First-principles data

According to one-shot HSE06 on r2SCAN+rVV10 orbitals and geometries, a free-standing (111) film of 8 cation layers cut from cubic P-43m ZrO2 (bare, held to its symmetry) (remark: not checked against measurements; keeps its phase only while its symmetry is held) has a surface energy (mean of both faces) of 1.08 J m-2 and an energy with respect to the bulk monoclinic (P21/c) phase of 316.4 meV per cation.